Computed values

[HSE06 on r2SCAN geometries] a-In-Ga-O (cation ratio In:Ga = 1:2), O atom (bonded to 3 Ga at 1.86 to 1.95 Å), non-defective cell, melt-quench realization 4 (remark: such values missed their lab check; a learned potential made the glass): ¹⁷O quadrupolar coupling constant C_Q = 3.99 MHz
[LAK on r2SCAN geometries] amorphous InGaZnO4, O atom (bonded to 2 In and 1 Ga; 3.98 Å from the defect) at interstitial H (charge +1; as a hydroxyl; nearest metals In at 2.5 Å, Zn at 2.5 Å, Zn at 2.5 Å, Ga at 2.8 Å and Zn at 3.1 Å) (remark: such values missed their lab check; a learned potential made the glass): ¹⁷O quadrupolar coupling constant C_Q = 4.37 MHz
[DFT-r2SCAN] a-In-Ga-O (cation ratio In:Ga = 1:5), O atom (bonded to 2 Ga at 1.77 to 1.79 Å), non-defective cell, melt-quench realization 6 (remark: such values missed their lab check; a learned potential made the glass): ¹⁷O quadrupolar coupling constant C_Q = -4.50 MHz, electric-field-gradient (EFG) asymmetry η = 0.81
[DFT-r2SCAN] amorphous In-Ga-Zn-O (In:Ga:Zn = 1:3:6), O atom (bonded to 1 Ga and 3 Zn; 2.68 Å from the defect) at interstitial H (charge +1; as a hydroxyl; nearest metals Zn at 2.3 Å, Zn at 2.4 Å, Zn at 2.5 Å, Ga at 2.8 Å and Zn at 2.8 Å) (remark: such values missed their lab check; a learned potential made the glass): ¹⁷O quadrupolar coupling constant C_Q = 2.12 MHz, electric-field-gradient (EFG) asymmetry η = 0.76